DFT results

Within r²SCAN, the (11-20) facet of CaLaAsSe in R3m, no. 160 (10.7 Å film) is found to have a calculated band gap of 0.87 eV. The (110) facet of Y4RuPt3 in P4/mmm, no. 123 (4.8 Å film) was studied in r²SCAN, where its calculated band gap equals 0.00 eV.